Computed values

AuIrSn2Zr2 [No. 160], neutral vacant gold site (Va_Au), 24-atom cell, from the pure elements by r2SCAN+SOC (remark: doubtful: it includes the strain energy of another functional's geometry) -> defect formation energy 2.59 eV
(100) CdPt2Sr2 surface [No. 71], 6.8 Å film by PBE (remark: doubtful: it includes the strain energy of another functional's geometry) -> surface energy 0.74 J/m²
(111) Ag surface, 4.8 Å film by PBEsol -> work function 4.71 eV [expt.: work function = 4.6 eV (single crystal, (111) face, UPS secondary electron cutoff)]
(11-20) PbSSeZn surface [No. 156], 3.9 Å film by HSE06 (remark: doubtful: the cells may differ in a second way, such as a distortion that only some of them made, so their differences needn't come from the stated change) -> calculated smallest direct gap 3.501 eV
(111) antifluorite Cl6K2Pt surface, 5.8 Å film by HSE06@PBE -> electron affinity 4.31 eV
AlO9P3 [No. 9] by mBJ -> hole mass (harmonic mean over directions) 3.663 m_e
HfN2OZr [No. 8], neutral vacant nitrogen site (Va_N) (site 4 of 6), 30-atom cell by r²SCAN -> calculated widest gap near the Fermi level 1.124 eV, calculated gap between filled and empty levels 0.000 eV
C2Nb4PS [No. 187], under +2.4% of biaxial strain in the (0001) plane by r²SCAN -> density of states within about 0.4 eV of the Fermi level 0.364 states/eV per atom
PdAu4 [C2/m] by LDA (remark: doubtful: it includes the strain energy of another functional's geometry) -> energy of formation -0.05 eV per atom
SiTi [No. 65], under +1.2% of biaxial strain in the (100) plane by PBEsol -> density of states within about 0.4 eV of the Fermi level 0.607 states/eV per atom
(100) orthorhombic N2SiZn surface [No. 33], 10.5 Å film by PBEsol -> electron affinity 3.56 eV
monoclinic NaOH [P21/m] by PBEsol -> shortest distance between two atoms 0.978 Å